crystal & symmetry & case & theory & remark & result \\
\hline
CF/a-Al2O3 with 7.2 surface OH groups per nm² & - & coverage 0.90 per nm², intact & ωB97M-V//r2SCAN+rVV10 & not checked against measurements; one small patch, and a learned potential made the glass; the surface is metastable, as it has a lower form; at best metastable, as a reacted form is lower in r2SCAN+rVV10; a bond of the surface opens & E_ads (negative for stable adsorption) -1.38 eV \\
gas-phase dissociative electron attachment e⁻ + ZrMe(OMe) → ZrMe⁻ + OCH3 & - & - & ωB97M-V//ωB97X-D3(BJ) & not checked against measurements; a ground state's spin is unsure & thermochemical threshold at 0 K 4.25 eV \\
tetragonal (P42/nmc) HfO2 with Gd on 6.25% of the cation sites and compensating vacancies on 1.56% of the O sites & - & clamped to the polar phase's (001) plane at 0% biaxial strain, in its own lowest orientation, one quasi-random Hf30Gd2O63 cell & r2SCAN+rVV10 & the tetragonal cell is distorted, and is tetragonal only on average & density 10.300 g/cm³; effective polar-mode frequency 254 cm-1 \\
exit-channel complex of the gas-phase RhCl3 + BH3 → RhHCl2 + BH2Cl ligand exchange & - & singlet & ωB97X-D3(BJ) & a ground state's spin is unsure & ΔS with respect to the free reactants at 298 K and 1 bar -153.0 J/(mol K) \\
adatom of Au on free-standing monolayer MoS2 (2H) under 2% biaxial compression & - & - & r2SCAN+rVV10 & not checked against measurements & formation energy for charge state q = 0, with μ_Au from face-centered cubic Au 2.78 eV \\
one Cl atom replacing one O atom in amorphous Ga-Zn oxide (Ga:Zn atomic ratio 1:2) & - & at an O site originally bonded to Zn at 1.90 Å, Zn at 1.92 Å, Zn at 1.95 Å, Zn at 2.04 Å, Fermi level at the conduction band minimum, against ½Cl2 and ½O2 & HSE06 (relaxed in HSE06) & a learned potential made the glass; not checked against measurements; one site in one model; includes a lasting rearrangement of the glass & E_form, charge state +1 1.79 eV \\
ScAl7N8 & Cm & C on Sc's site, an ordered alloy & r2SCAN & - & Bader charge on C for defect charge state q = +1 1.00 e; Bader charge on C for defect charge state q = 0 0.85 e; Bader charge on C for defect charge state q = -1 0.17 e \\
silicon nitride & - & Si primary knock-on atom (PKA), β-Si3N4 structure, bonded to 4 N, 182-atom cell at 0 K, kicked about 3° off the line of one of its bonds, towards that neighbour, 3° from pointing at a bonded neighbour, 90° from the c axis, on a line that passes 0.1 Å from the N atom 1.7 Å ahead, one trajectory after a recoil of 22.6 eV & r2SCAN & not checked against measurements & trajectory maximum of E_pot − E_pot(perfect crystal) 16.91 eV \\
clean (11-20) surface of AlN & - & neutral In atom on Al's site, 1.07 nm² cell & r2SCAN+rVV10 & - & change in the cell's outward dipole (with In in the top atomic layer, from the slab with In in the fifth atomic layer) 0.09 e Å; change in the cell's outward dipole (with In in the second atomic layer, from the slab with In in the fifth atomic layer) -0.01 e Å; change in the cell's outward dipole (with In in the third atomic layer, from the slab with In in the fifth atomic layer) 0.03 e Å; change in the cell's outward dipole (with In in the fourth atomic layer, from the slab with In in the fifth atomic layer) 0.01 e Å \\
amorphous SiCN:H with a hydrogen content of 39 at.% (simulation cell Si36N22C28H54) & - & reaction Si-CH3 + H2O → Si-OH + CH4 of one molecule with one Si-CH3 bond, at one 1.87 Å bond picked as typical, with the attacked Si bonded to 2 N and 2 C, and the leaving C to 3 H and 1 Si at angles of 110°, 111° and 113° to the bond, with the molecule beside it, before it reacts & r2SCAN+rVV10 & the glass is a bond-switching model & Bader atomic charge Q of the attacked silicon centre 2.94 e; Bader charge on the leaving C atom -0.77 e; Bader charge q of the O from the incoming molecule -1.28 e; AIM charge on the hydrogen atom being transferred 0.62 e \\
an isolated pair of neutral Hf and Ta atoms & - & lowest electronic state found, relative to the separate atoms & scalar-relativistic ωB97M-V & not checked against measurements; lacks spin-orbit coupling, which matters here & E_int at R = 1.8 Å 2.685 eV; E_int at R = 2 Å -0.593 eV; E_int at R = 2.2 Å -1.698 eV \\
gaseous SnH2Me & - & name: dihydrido(methyl)tin & ωB97M-V//ωB97X-D3(BJ) & - & energy change of the cation on relaxation from the neutral geometry -0.84 eV; anion energy change on optimisation from the neutral molecule's geometry -0.55 eV \\
additional N atom in a-WN & - & in one cell, at the most stable site, with nearby atoms W 2.00, W 2.09, W 2.17, W 2.23, W 2.33 Å away & r2SCAN & a learned potential made the glass & N net atomic charge (Bader partitioning) -1.44 e; estimated nitrogen partial volume v_N 3.1 Å³; displacement of the most displaced host atom (W) 0.74 Å \\
the gas-phase dissociative electron attachment e⁻ + SiBr → Si + Br⁻ & - & - & ωB97M-V//ωB97X-D3(BJ) & not checked against measurements & thermochemical threshold at 0 K 0.50 eV \\
elemental Co in bulk form & P63/mmc & etch reaction Co(s) + H(Me2amd)(g) → Co(Me2amd)(g) + 0.5 H2(g) (Me2amd = N,N'-dimethylacetamidinate) & rev-vdW-DF2//r2SCAN+rVV10 & only r2SCAN+rVV10 has a lab check's verdict & overall reaction energy per removed atom 3.91 eV \\
Mo(110) (clean) vs. a-SiO2 (4.1 OH nm⁻²) & - & initial uptake of Mo(CO)6 after the inhibitor 1,3-dimethylimidazol-2-ylidene (100 Pa; a layer with a one-molecule gap in each cell wherever it stays, which leaves SiO2 with none), precursor at 10 Pa & transition-state theory on r2SCAN+rVV10 (no better than guessing on published processes) & this method missed its lab check on sticking probabilities; first steps on ideal surfaces, not a film's selectivity; one patch of a glass that a learned potential made; the slab has a lower form; this approach missed its lab check on selectivity; uptake on Mo(110) is rough; uptake on SiO2 may be too high & log10[uptake rate on Mo(110) / uptake rate on SiO2] at 150 °C 9.9; log10[uptake rate on Mo(110) / uptake rate on SiO2] at 250 °C 8.8; log10[uptake rate on Mo(110) / uptake rate on SiO2] at 350 °C 8.1 \\